Calculated properties

Compound & Space group & System & Theory & Result \\
\hline
Gd2Zn(SO4)2(TeO3)2 & P-1 & neutral S vacancy, S-rich & r2SCAN meta-GGA & unrelaxed E$_{form}$ 15.09 eV; net moment change 0.0 μB \\
NbVO5 & Pnma & neutral O vacancy, site 4a at 0 0 0, O-rich & r2SCAN meta-GGA & unrelaxed E$_{form}$ 6.01 eV \\
SrSn3 & R-3m & neutral Sn vacancy, site 18h at 0.16 0.84 0.05, Sn-rich & r2SCAN meta-GGA & unrelaxed E$_{form}$ 0.53 eV \\
ZnS & P63mc & neutral Zn vacancy, site 2b at 1/3 2/3 0.06, Zn-rich & r2SCAN meta-GGA & unrelaxed E$_{form}$ 4.80 eV \\
CaRu$_{4}$Sn$_{6}$ & No. 121 & neutral Ru-site vacancy, Ru-rich conditions & r2SCAN meta-GGA & unrelaxed E$_{form}$ 0.87 eV; net moment change 0.0 μB \\
V2AlC MAX phase & P63/mmc & neutral Al vacancy, Al-rich & r2SCAN meta-GGA & unrelaxed E$_{form}$ 3.11 eV; net moment change 0.0 μB \\
SrZn$_{5}$ & No. 191 & neutral Sr-site vacancy, Sr-rich conditions & r2SCAN meta-GGA & unrelaxed E$_{form}$ 2.86 eV \\
ordered AlSb$_{0.5}$As$_{0.5}$ & No. 115 & neutral Al-site vacancy, Al-rich conditions & r2SCAN+rVV10 & unrelaxed E$_{form}$ 3.91 eV \\